DFT results

We ran HSE06 ΔSCF on r2SCAN+rVV10 geometries on a Hf atom (in C7H13HfN2; bonded to 2 N and 5 C, and to N of the surface) of the adsorbed product of the step N-Hf(C5H5)(NMe2)2* + NH3 → N-Hf(C5H5)(NH2)(NMe2)* + HNMe2 (earlier: HfCp(NMe2)3 binds at N-H and loses NMe2 as HNMe2) on β-Si3N4(0001) with 6.0 NH2 and 6.0 NH per nm² (coverage 0.67 per nm²) (remark: not checked against measurements; the product may have lower forms; less sure for a transition metal in a compound) and found that its ΔE_B(Hf 4f7/2) vs. gas-phase CpHf[N(CH3)2]3 (Hf bonded to 3 N and 5 C) is -0.92 eV.
When the gas-phase dissociative electron attachment e⁻ + SiF(OMe)3 → SiF(OMe)2 + OCH3⁻ is calculated with ωB97M-V//ωB97X-D3(BJ) (remark: not checked against measurements), the thermodynamic threshold energy at 0 K is 3.89 eV.
When an O atom (bonded to 2 Ga and 1 Zn at 1.82 to 1.94 Å) in amorphous InGaZnO4 (defect-free, quenched sample 7) is calculated with r²SCAN (remark: such values missed their lab check; a learned potential made the glass), the ¹⁷O quadrupolar coupling constant C_Q is 3.76 MHz and the η (EFG) is 0.46.
When BuOH adsorbed on bare TiN(100) (coverage 0.86 per nm², intact) is calculated with vdW-DF2, the shortest bond length between an O atom of the adsorbate and an Ti atom of the surface is 2.35 Å.
When Nb7Ru6B8 (space group P6/m) (r2SCAN structure) is calculated with PBEsol, the ⟨v_F⟩ is 2.65 ×10⁵ m/s.
When a stack of SiO2 on Si(001) (model 4) (interface 2) is calculated with TASK (remark: one small model of the interface; the same calculation in HSE06 missed its lab check), the valence band discontinuity, E_v(Si) − E_v(amorphous SiO2) is 3.76 eV and the conduction band step going from Si up to amorphous SiO2 is 3.73 eV.
When the gas-phase abstraction Pt(CH3)2(cod) + CH3 → Pt(CH2)(CH3)(cod) + CH4 (cod: 1,5-cyclooctadiene) is calculated with ωB97M-V//ωB97X-D3(BJ) (remark: this method missed its lab check on transition metals' reaction enthalpies), the Δ_rH(298 K) is -33.8 kJ mol⁻¹, the reaction Gibbs energy Δ_rG at 100 °C and 1 bar is -33.3 kJ mol⁻¹, the reaction Gibbs energy Δ_rG at 200 °C and 1 bar is -33.0 kJ mol⁻¹, the reaction Gibbs energy Δ_rG at 300 °C and 1 bar is -32.7 kJ mol⁻¹ and the reaction Gibbs energy Δ_rG at 400 °C and 1 bar is -32.3 kJ mol⁻¹.
When the gas-phase reaction PBr → P + Br is calculated with PBE0-D3(BJ), the ΔH_diss(298 K) of the bond is 282.7 kJ mol⁻¹ and the reaction entropy at 298 K and 1 bar is 90 J/(mol K).
We ran rev-vdW-DF2 on free-standing monolayer 2H-WSe2 with F replacing Se next to a vacancy of Se in the opposite Se plane (remark: not checked against measurements) and found that its E_b for neutral pair from neutral constituents (energy released on pairing) is 0.33 eV.
We ran RPBE//PBE0-D3(BJ) on the gas-phase reaction cyclo[C(CH2CH3)CH2CH2CHCHCH] → cyclo[C(CH2)CH2CH2CHCHCH] + CH3 and found that its Δ_rH(298 K) is 237.4 kJ mol⁻¹.
We ran r2SCAN+rVV10//rev-vdW-DF2 on the reaction 3 MoO2Cl2(g) + 5 Si2Cl6(g) + 6 H2(g) → Mo3Si(s) + 9 SiCl4(g) + 6 H2O(g) (remark: this method missed its lab check, putting depositions too far uphill) and found that its electronic energy of reaction is -5.91 eV, its Gibbs reaction energy at 200 °C, all gases at 1 bar each is -5.39 eV, its Gibbs reaction energy at 300 °C, all gases at 1 bar each is -5.46 eV and its Gibbs reaction energy at 400 °C, all gases at 1 bar each is -5.51 eV.
When (Ga, Ta) co-doped monoclinic HfO2 (P21/c) with 12.5% Ga and 12.5% Ta on the cation sites (stress-free, one quasi-random Hf24Ga4Ta4O64 cell) is calculated with r2SCAN+rVV10, the ε_r^S (static, mean) is 18.9, the lowest principal static κ at fixed strain is 15.8, the intermediate principal clamped static permittivity ε^S is 19.6 and the maximum principal static dielectric constant, strain-clamped is 21.3.
We ran harmonic transition-state theory on r2SCAN+rVV10//rev-vdW-DF2 on loss of one H atom from adsorbed CH2CHCCH to the surface, forming CH2CHCC* and H*, on Al-terminated Al3Ta(110) (remark: the same calculation in rev-vdW-DF2 missed its lab check on barriers) and found that its log10(k_f/s⁻¹) at 200 °C is 1.5, its log10(k_f/s⁻¹) at 300 °C is 3.6, its log10(k_f/s⁻¹) at 400 °C is 5.1, its log10 of the reverse rate constant in s⁻¹ at 300 °C, per site at unit coverages is 4.9 and its common logarithm of the reaction probability per molecule striking the surface from the gas at 300 °C is 0.0.
When a single N adatom on Cu(111) is calculated with transition-state theory on r2SCAN+rVV10 (remark: this method missed its lab check on barriers), the surface-diffusion hop rate per path, lowest-barrier direction, 25 °C is 3.3e+08 s⁻¹, the surface-diffusion hop rate per path, lowest-barrier direction, 100 °C is 2.6e+09 s⁻¹, the surface-diffusion hop rate per path, lowest-barrier direction, 250 °C is 2.9e+10 s⁻¹ and the surface-diffusion hop rate per path, lowest-barrier direction, 400 °C is 1.1e+11 s⁻¹.
We ran HSE06 on a-In-Zn-O (In:Zn = 5:1) containing an H_i defect (remark: a learned potential made the glass; probably too shallow; leaves out levels buried in the valence band) and found that its standard deviation over sites of the occupied Kohn-Sham level of H, charge -1 is 0.15 eV.
When a Zn atom (neighbours O at 1.86, 1.93 and 1.95 Å; nearest metal Ga at 2.91 Å; 2.83 Å from the defect) at an O vacancy (charge +2; the missing O was bonded to 2 In and 1 Zn; nearest metals In at 2.3 Å, In at 2.6 Å, Zn at 2.8 Å, Ga at 2.9 Å and Ga at 3.4 Å) in amorphous oxide with a metal composition of In:Ga:Zn = 3:2:1 is calculated with LAK on r2SCAN geometries (remark: such values missed their lab check; a learned potential made the glass), the ⁶⁷Zn NMR quadrupolar coupling parameter C_Q is 45.6 MHz and the η (EFG) is 0.45.